Simulation summary

| Compound | Case | Theory | Remark | Result |
|---|---|---|---|---|
| gas-phase dissociative electron attachment e⁻ + AlMe(NMe2)2 → AlMe(NMe2)⁻ + NMe2 | - | PBE0-D3(BJ)//ωB97X-D3(BJ) | not checked against measurements | 0 K thermochemical limit for the reaction 2.79 eV |
| Si-H cleavage reaction between the HF$_{2}$⁻ anion and SiGe in aqueous media (cluster model: Si(GeH$_{3}$)$_{3}$-H) | 3 further explicit waters, etchant at 1 mol/L, associative path | LC-ωPBE-D3(BJ)/SMD//B3LYP-D4 | this method missed its lab check | ΔG‡(25 °C, largest rise from reactants or any earlier minimum) 97.1 kJ mol⁻¹; log10 of the per-bond transition state theory rate in s⁻¹ at 25 °C in 1 M etchant -4.2 |
| the gas-phase reaction Al(NH2)(NMe2)2 → Al(NMe2)2 + NH2 | - | PBE0-D3(BJ) | not checked against measurements | BDE at 298 K 427.8 kJ mol⁻¹; ΔrS(298 K, 1 bar) 162 J/(mol K) |
| the Σ37 (743)[-111] symmetric tilt grain boundary in bcc W | - | RPBE | not checked against measurements; may depend on the cell's size | ideal work of separation 4.85 J m-2 |